Task: estimate the transition-state theory on rev-vdW-DF2//r2SCAN+rVV10 result for tricarbonyl(trimethylenemethane)ruthenium adsorbed on a full inhibitor layer of trimethoxy(propyl)silane (bound by Si(nPr)(OMe)3 → SiC6H15O3* + ½ H2; 1.8 per nm²), less one molecule per cell, on bare Pt(111) (1.67 nm² cell, gas at 10 Pa) (remark: not checked against measurements; with estimated vibrations).
Answer: log10 of the equilibrium fractional coverage by the intact molecule, ignoring reactions (250 °C) 0.0

Task: estimate the PBE0-D3(BJ) on r2SCAN+rVV10 geometries result for the reaction Al-O + H2S → Al-SH + H-O of one molecule with one Al-O bond in vitreous Al2O3 (at one 1.77 Å bond picked as typical, with the attacked Al bonded to 5 O, and the leaving O to 3 Al at angles of 127° and 130° to the bond) (remark: the same calculation in r2SCAN+rVV10 missed its lab check on reaction energies; a learned potential made the glass; other bonds change too; the search is unsure in glasses with a metal; the molecule falls apart with no barrier; the attacked bond doesn't fully break; includes a lasting rearrangement of the glass).
Answer: reaction energy (from the free gas and the empty glass, negative if favourable) 3.17 eV

Q: What does scalar-relativistic MP2 give for a pair of neutral Al and Ru atoms in vacuum (lowest electronic state found, relative to the separate atoms) (remark: not checked against measurements; less sure, as one determinant describes the pair poorly)?
A: The interaction energy (0.7 Å apart) is 376.5 eV.

Q: What does DFT (r2SCAN) give for an O atom (bonded to 2 In and 1 Ga; 3.20 Å from the defect) at an O vacancy (charge +2; the missing O was bonded to 3 In and 1 Zn; nearest metals In at 2.4 Å, In at 2.5 Å, In at 2.6 Å, Zn at 2.8 Å and In at 3.5 Å) in amorphous In-Ga-Zn oxide (In:Ga:Zn = 3:1:2) (remark: not checked against measurements; a learned potential made the glass; without the cell's charged background, about 0.2 eV higher per unit of positive charge; with the core hole its sign may differ)?
A: The initial-state O 1s binding-energy shift (relative to its element's mean in the defect-free film) is -0.32 eV and the initial-state O 1s binding-energy shift (relative to the same atom without the defect) is 0.24 eV.

Task: estimate the ωB97M-V//ωB97X-D3(BJ) result for the gas-phase protolysis WH2Cp2 + N2H4 → WH(NH2NH)Cp2 + H2.
Answer: Eckart tunneling factor at the highest transition state (100 °C) 1.3, Eckart tunneling factor at the highest transition state (200 °C) 1.2, Eckart tunneling factor at the highest transition state (300 °C) 1.1 and Eckart tunneling factor at the highest transition state (400 °C) 1.1

Task: estimate the transition-state theory on r2SCAN+rVV10 result for the reaction Si-O + H2O → Si-OH + H-O of one molecule with one Si-O bond in vitreous Si4O5N2 (at one 1.62 Å bond picked as typical, with the attacked Si bonded to 4 O, and the leaving O to 2 Si at an angle of 128° to the bond) (remark: not checked against measurements; a learned potential made the glass; the highest of 2 saddles; no tunnelling or back reaction).
Answer: log10 of the prefactor in s⁻¹ (including the zero-point term, 25 °C) 13.9, log10 of the rate constant in s⁻¹ (once the molecule is beside the bond, 400 °C) -2.8, log10 of the rate per bond in s⁻¹ (in equilibrium with the gas at 1 bar, 400 °C) -7.2, log10 of the prefactor in s⁻¹ (including the zero-point term, 400 °C) 12.9, log10 of the rate constant in s⁻¹ (once the molecule is beside the bond, 900 °C) 3.6 and log10 of the rate per bond in s⁻¹ (in equilibrium with the gas at 1 bar, 900 °C) -2.0

Q: What does rev-vdW-DF2 on r2SCAN+rVV10 geometries give for one Sr atom on free-standing graphene with a six-atom hole (one ring) whose 6 rim atoms each carry one H (remark: the same calculation in r2SCAN+rVV10 missed its lab check)?
A: The binding energy (at its deepest site, against the free atom, positive if bound) is 1.01 eV, the energy relative to the free atom (at the transition state for passing through) is 0.71 eV, the energy relative to an adatom on the pristine sheet (at its deepest site) is -0.08 eV and the energy relative to an adatom on the pristine sheet (at the transition state for passing through) is 1.64 eV.

Task: estimate the r2SCAN ΔSCF on r2SCAN+rVV10 geometries result for an N atom (in C2CoNO3; bonded to O and Co, and to Ru of the surface) of reacted Co(CO)3(NO) (split into C2CoNO3 (on Al and Ru) and CO (on Ru)) on clean RuAl(110) surface (coverage 1.00 per nm²) (remark: not checked against measurements; other products may be lower).
Answer: core-level N 1s binding-energy shift (relative to N bonded to O and Co in gaseous Co(CO)3(NO), after adding the adsorbate-free surface's work function) -3.80 eV, initial-state part of the N 1s shift (relative to N bonded to O and Co in gaseous Co(CO)3(NO), after adding the adsorbate-free surface's work function) -0.77 eV and final-state (screening) part of the N 1s shift (relative to N bonded to O and Co in gaseous Co(CO)3(NO), after adding the adsorbate-free surface's work function) -3.03 eV

Q: What does ωB97M-V/SMD//B3LYP-D4 give for the first transition state in the aqueous cleavage of the Si-N bond of Si(OH)2-NH in the ring Si(OH)2NH(SiH2NH)2 (a cluster model of silicon nitride) by water (helped by H3PO4) (3 further explicit waters, etchant at 1 mol/L, associative path; at this point: Si-O forms)?
A: The Si-N Wiberg bond order (bond to the leaving group) is 0.78, the intrinsic atomic orbital charge on the central Si is 1.85 e, the intrinsic atomic orbital charge on the leaving N is -1.21 e and the Si-O Wiberg bond order (forming bond) is 0.10.

Task: estimate the DD-RSH-CAM + a hydrogenic model with r2SCAN's band mass result for As-site Zn in alpha-arsenic telluride (on the 4i site with 6 Te neighbours at a mean 2.88 Å) (remark: spin-orbit coupling matters here, and is left out; this method missed its lab check).
Answer: transition level above valence band (0/-1) 0.00 eV and transition level below conduction band (0/-1) 0.60 eV

Task: estimate the r2SCAN+rVV10 result for the ligand transfer F* + Ga(NMe2)3 → NMe2* + GaF(NMe2)2, which hands NMe2 to a top Hf atom (originally bonded to 5 F and 1 O) on amorphous HfO2 with 6.7 F/nm² (1.19 nm² cell) (remark: one patch of a glass that a learned potential made; the product has a lower form; the surface is metastable, as it has a lower form).
Answer: length of the new N-Hf bond in the product 2.01 Å

Q: What does DFT (r2SCAN) give for the Al vacancy on Al/Cu-terminated θ-CuAl2(101) (top atoms shifted to the lowest form found in the cut's own cell) (remark: not checked against measurements; its lowest form is Al vacancy plus Al on Cu's site plus Cu on Al's site; this form of the face wouldn't be stable in equilibrium; the path runs obliquely to this direction)?
A: The Vineyard attempt frequency (along [-1-11]) is 51 THz and the magnitude of the saddle's imaginary frequency (along [-1-11]) is 2.8 THz.